KYS2 (space group R-3m), +1% uniaxial strain along [11-20]; r²SCAN; reciprocal of the direction-averaged inverse hole effective mass 0.604 m_0; total energy per atom referenced to zero strain 0.624 meV atom⁻¹; longitudinal stress in uniaxial tension (+) or compression (−) 0.817 GPa
alpha-MgSO4; mBJ (remark: doubtful); reciprocal of the direction-averaged inverse hole effective mass 2.586 m_0
GeS, freestanding sheet, isotropic in-plane strain of -2.4%; r²SCAN; reciprocal of the direction-averaged inverse hole effective mass 0.607 m_0; total energy per atom referenced to zero strain 9.069 meV atom⁻¹; mean in-plane stress (σxx + σyy)/2 (negative in compression) -1.483 N/m
BaNiF4 (space group Cmc21), -0.75% uniaxial strain along [100]; GGA-PBEsol (remark: doubtful); reciprocal of the direction-averaged inverse hole effective mass 9.045 m_0
HfGeO4 (space group I41/a, no. 88), (001) in-plane biaxial strain of -1.5%; GGA-PBEsol (remark: doubtful); reciprocal of the direction-averaged inverse hole effective mass 1.354 m_0; total energy per atom referenced to zero strain 7.666 meV atom⁻¹
Pb2SnTiO6 (space group P4/mmm); revPBE (remark: doubtful); reciprocal of the direction-averaged inverse hole effective mass 1.504 m_0
ordered Ge0.2Si0.8 (space group R3m, no. 160); GFN1-xTB (tight binding); reciprocal of the direction-averaged inverse hole effective mass 0.271 m_0
In2AlGaTe6 (space group P1, no. 1); mBJ; reciprocal of the direction-averaged inverse hole effective mass 0.470 m_0
ordered In0.5Al0.5N (space group R3m, no. 160), in the InGaN2 lattice; GGA-PBEsol; reciprocal of the direction-averaged inverse hole effective mass 0.294 m_0
Li3Te4TaO12 (space group P1, no. 1), (001) in-plane biaxial strain of -1.5%; GGA-PBE; reciprocal of the direction-averaged inverse hole effective mass 2.774 m_0; total energy per atom referenced to zero strain 1.151 meV atom⁻¹; ⟨σ∥⟩ (tension positive) -0.649 GPa
CaCO3 (space group Pnma, no. 62), (001) in-plane biaxial strain of -0.8%; LDA; reciprocal of the direction-averaged inverse hole effective mass 2.562 m_0
WMo3Te8 (space group P-6m2); rVV10 (remark: doubtful); reciprocal of the direction-averaged inverse hole effective mass 1.596 m_0